DFT results

crystal, symmetry, theory, result
MnRbPO4, P21, r2SCAN+U, shear modulus 16.5 GPa; Young's modulus 43.3 GPa; Poisson ratio 0.31; density 3.49 g/cm³; hydrostatic bulk modulus 36.9 GPa; universal anisotropy index 0.61
Ra2EuNbO6, Fm-3m, r²SCAN, electron density of states mass 21 m_e; effective density of conduction states at 300 K 2.5e+21 per cm³; distance to the next conduction band of its spin 2.30 eV; hole mass 7.0 m_e; hole density of states mass 5.8 m_e; effective density of valence states at 300 K 3.5e+20 per cm³
Sc4GePSe2, P2/m, r²SCAN, interband ε2 (3 eV) 9.2; interband ε2 (5 eV) 8.8
CH6BeCl3P, Pc, r2SCAN+rVV10, energy above hull 0.0 meV/atom; cohesive energy 3.44 eV/atom; density 1.66 g/cm³
SnYCa2O, P4/mmm, r²SCAN, states at the Fermi level per eV per atom of its element (Ca 3d) 0.46; states at the Fermi level per eV per atom of its element (Y 4d) 1.30; states at the Fermi level per eV per atom of its element (Sn 5s) 0.007; states at the Fermi level per eV per atom of its element (Sn 5p) 0.078; states at the Fermi level per eV per atom of its element (O 2p) 0.024
B1 lanthanum phosphide, -, HSE, computed band gap 0.1 eV
Al3RuMg2, P63/mmc, r²SCAN, field gradient Vzz (Mg) 0.66 ×10²¹ V/m²; field gradient's asymmetry (Mg) 0.00; quadrupole coupling size (Mg) 3.19 MHz; highest NQR line (Mg) 0.956 MHz; field gradient Vzz (Ru) -1.42 ×10²¹ V/m²; field gradient's asymmetry (Ru) 0.00
AuPd6V2, C2/m, r²SCAN, bulk modulus 173 GPa
Sn4AuSb2, C2/m, r2SCAN+rVV10, states at Fermi level with spin-orbit coupling 0.34 per eV per atom
Pd2CuAg5, Pbam, r²SCAN, interband ε2 (3 eV) 9.2; interband ε2 (5 eV) 3.9
Mo4W3Nb2, P-3m1, r²SCAN, mean Bader basin volume (Nb) 13.9 Å³; mean Bader basin volume (W) 17.7 Å³; mean Bader basin volume (Mo) 16.2 Å³
ZnLaPO, P4/nmm, r²SCAN, distance to the next valence band 0.00 eV